{"formula": "Zr3O2", "sg": "R-3c", "xc": "SevenNet-l3i5 (machine-learned potential)", "shear modulus (Hill average) [GPa]": 64.17, "Young's modulus (Hill average) [GPa]": 176.0, "elastic constant C11 [GPa]": 302.0, "elastic constant C12 [GPa]": 175.6, "elastic constant C13 [GPa]": 188.7, "elastic constant C33 [GPa]": 350.7}
{"formula": "RuPdGeSi", "sg": "Pmn21", "case": "(010) surface, 11.3 Å film", "xc": "rev-vdW-DF2", "remark": "doubtful: it includes the strain energy of another functional's geometry", "surface energy [J/m2]": 2.17}
{"formula": "TaNb7P8", "sg": "No. 38", "case": "neutral Ta on the Nb site (site 2 of 5), 32-atom cell, from the pure elements", "xc": "SCAN+rVV10", "remark": "doubtful: it includes the strain energy of another functional's geometry", "formation energy [eV]": 0.26}
{"formula": "W5RuPt4", "sg": "No. 123", "xc": "r²SCAN", "formation energy [eV/atom]": -0.14}
{"formula": "Zr3TiO8", "sg": "No. 65", "xc": "LDA", "remark": "doubtful: it includes the strain energy of another functional's geometry", "formation energy [eV/atom]": -3.62}
{"formula": "(010) In4GaPSb4 surface", "sg": "No. 8", "case": "8.9 Å film", "xc": "r²SCAN+D3(BJ)", "electron affinity [eV]": 3.75}
{"formula": "Zr2Cu2Zn", "sg": "No. 127", "case": "Li-on-Zn substitution, 1 in 6", "xc": "r²SCAN+SOC", "remark": "doubtful: it includes the strain energy of another functional's geometry", "substitution energy [eV]": 1.06}
{"formula": "CaMnRhP2", "sg": "No. 119", "xc": "LDA", "density of states within about 0.2 eV of the Fermi level [states/eV per atom]": 0.430}
{"formula": "Ga2AlAs3", "sg": "No. 9", "xc": "r²SCAN+D3(BJ)+SOC", "calculated smallest direct gap [eV]": 1.293}
{"formula": "Pd6NiCu", "sg": "C2/m", "case": "neutral Pd-on-Cu antisite, 32-atom cell, from the pure elements", "xc": "PET-OMat-S (machine-learned potential)", "formation energy [eV]": 0.28}
{"formula": "Zn3Tl2Se6", "sg": "No. 146", "xc": "PET-OMat-S+D3(BJ) (machine-learned potential)", "bulk modulus [GPa]": 40}
{"formula": "(100) Pd3Se surface", "sg": "No. 63", "case": "7.7 Å film", "xc": "r²SCAN+SOC", "remark": "doubtful: it includes the strain energy of another functional's geometry", "surface energy [J/m2]": 1.34}
{"formula": "PbZnTe2", "sg": "No. 160", "case": "freestanding sheet, 3 layers", "xc": "sX-LDA", "calculated smallest direct gap [eV]": 1.261}
{"formula": "Nb3Hf2VGeSi2", "sg": "No. 38", "xc": "SevenNet-l3i5 (machine-learned potential)", "transverse speed of sound in a polycrystal [km/s]": 2.470, "elastic Debye temperature [K]": 320.1}
{"formula": "SrCl4", "sg": "P-1", "case": "Te substituting for Cl (site 3 of 4), 1 in 24", "xc": "PBEsol0", "calculated gap between filled and empty levels [eV]": 2.233, "net spin moment of the cell [μB]": 1, "largest spin moment on one atom [μB]": 0.614}
{"formula": "In3Al2PAs4", "sg": "No. 44", "xc": "SevenNet-0 (machine-learned potential)", "formation energy [eV/atom]": -0.34}
{"formula": "Zr6CoSn2", "sg": "No. 189", "case": "Hf-on-Zr substitution (13-fold site), 1 in 18", "xc": "LDA", "density of states within about 0.4 eV of the Fermi level [states/eV per atom]": 1.072}
{"formula": "Mo2S2SeTe", "sg": "No. 8", "case": "freestanding sheet, 1 layer", "xc": "rev-vdW-DF2", "mean electron effective mass [m_e]": 0.59}
{"formula": "(110) TiMnIrZn surface", "sg": "No. 216", "case": "6.3 Å film", "xc": "LDA", "remark": "doubtful", "density of states within about 0.2 eV of the Fermi level [states/eV per atom]": 0.917, "spin polarisation near the Fermi level [%]": -28.72, "largest spin moment on one atom [μB]": 3.386}
{"formula": "YPd3Al2", "sg": "No. 194", "xc": "PBEsol", "density of states within about 0.4 eV of the Fermi level [states/eV per atom]": 0.442}
{"formula": "(010) MgNiIn surface", "sg": "No. 62", "case": "10.7 Å film", "xc": "HSE06", "calculated band gap [eV]": 0.00}
{"formula": "(0001) Ag2ZrCl6 surface", "sg": "No. 148", "case": "17.5 Å film", "xc": "PBEsol", "electron affinity [eV]": 4.47}
{"formula": "Zn4Ag3", "sg": "No. 139", "xc": "WC", "density of states within about 0.4 eV of the Fermi level [states/eV per atom]": 0.237}
{"formula": "(100) LaYO2Te surface", "sg": "No. 107", "case": "8.0 Å film", "xc": "TASK", "ionization energy [eV]": 2.48}
{"formula": "BaRuO4", "sg": "I41/a", "xc": "PBEsol", "remark": "not the ground state", "volume [Å³/atom]": 16.4}
{"formula": "MgCdS2", "sg": "Pmc21", "case": "(110) surface, 14.1 Å film", "xc": "HISS+SOC", "calculated band gap [eV]": 3.70}
{"formula": "ZnSnBi2", "sg": "No. 122", "xc": "SG4", "density of states within about 0.2 eV of the Fermi level [states/eV per atom]": 0.107}
{"formula": "(100) Rh2Pt surface", "sg": "No. 62", "case": "5.4 Å film", "xc": "HSE12s", "density of states within about 0.2 eV of the Fermi level [states/eV per atom]": 1.235}
{"formula": "chromium diphosphide (CrP2)", "case": "thin film exposing the (100) face, about 7 Å thick", "xc": "BEEF-vdW", "density of states within about 0.2 eV of the Fermi level [states/eV per atom]": 0.574}
{"formula": "L21 Co2FeAl", "case": "Ru-on-Fe substitution, 1 in 8", "xc": "PBEsol", "substitution energy [eV]": 1.01}
{"formula": "TaNb3Co8", "sg": "No. 156", "case": "neutral vacant Co site (site 2 of 4), 36-atom cell, from the pure elements", "xc": "r²SCAN+rVV10", "formation energy [eV]": 2.24}
{"formula": "lanthanum disilicate (La2Si2O7)", "sg": "No. 1", "case": "F-on-O substitution (site 11 of 14), 1 in 28", "xc": "r²SCAN", "calculated gap between filled and empty levels [eV]": 0.000}